Calculated properties

| crystal | system | method | result |
|---|---|---|---|
| activated complex through which NH₃ oxidatively adds to RuCl₂(CO)₂ in the gas phase to yield RuH(NH₂)Cl₂(CO)₂ | singlet path | ωB97X-D3(BJ) | imaginary frequency magnitude 890 cm⁻¹; total Hirshfeld charge of the reactant 1 fragment -0.06 e |
| transition state for the gas-phase ligand-exchange reaction SiBr₄ + AlH(CH₃)₂ → SiHBr₃ + Al(CH₃)₂Br | singlet path, step 1 of 2 | ωB97X-D3(BJ) | imaginary frequency magnitude 158 cm⁻¹; total Hirshfeld charge of the reactant 1 fragment 0.14 e |
| transition state for the gas-phase ligand-exchange reaction HfF₄ + SiH₂Cl₂ → HfHF₃ + SiHCl₂F | singlet path, step 1 of 2 | ωB97X-D3(BJ) | imaginary frequency magnitude 92 cm⁻¹; hafnium–silicon interatomic distance for the additional bond joining the reactants 2.89 Å; Mayer bond index of the additional Hf–Si bond joining the two reactants 0.18; hafnium–chlorine interatomic distance for the additional bond joining the reactants 2.73 Å; Mayer bond index of the additional Hf–Cl bond joining the two reactants 0.32; total Hirshfeld charge of the reactant 1 fragment -0.09 e |
| activated complex through which H₂O oxidatively adds to Co(CH₂CHCH₂)(CO)₂ in the gas phase to yield CoH(CH₂CHCH₂)(OH)(CO)₂ | singlet path | ωB97X-D3(BJ) | imaginary frequency magnitude 1005 cm⁻¹; total Hirshfeld charge of the reactant 1 fragment 0.17 e |
| the transition state of the gas-phase abstraction Ru(EtCp)(dmpd) + CH3 → Ru(cyclo[C(CHCH3)CHCHCHCH])(dmpd) + CH4 | doublet path; dmpd: 2,4-dimethylpentadienyl | ωB97X-D3(BJ) | imaginary frequency magnitude 1745 cm⁻¹; total Hirshfeld charge of the reactant 1 fragment 0.02 e; net spin population on the first reactant fragment 0.47 |
| the transition state of the gas-phase protolysis Ir(MeCp)(chd) + CH3OH → Ir(CH3O)(chd) + MeCpH | singlet path; MeCpH: 1-methylcyclopentadiene, chd: 1,3-cyclohexadiene | ωB97X-D3(BJ) | imaginary frequency magnitude 1254 cm⁻¹; total Hirshfeld charge of the reactant 1 fragment -0.01 e |
| transition state for the abstraction channel leading to Al(CH₃)₂ + CH₃Cl in the gas-phase reaction of Al(CH₃)₂Cl with CH₃ | doublet path | ωB97X-D3(BJ) | imaginary frequency magnitude 566 cm⁻¹; aluminum–carbon interatomic distance for the additional bond joining the reactants 3.80 Å; Mayer bond index of the additional Al–C bond joining the two reactants 0.17; total Hirshfeld charge of the reactant 1 fragment -0.09 e; net spin population on the first reactant fragment 0.71 |
| transition state of the gas-phase reaction HfCp2Cl2 + Si(OH)(CH3)(OSiH3)2 → Hf(OSi(CH3)(OSiH3)2)Cp2Cl + HCl | singlet path; second reactant: a molecular model of a silanol beside a methyl; surface modeled: a low-k organosilicate | ωB97X-D3(BJ) | imaginary frequency magnitude 96 cm⁻¹; total Hirshfeld charge of the reactant 1 fragment 0.05 e |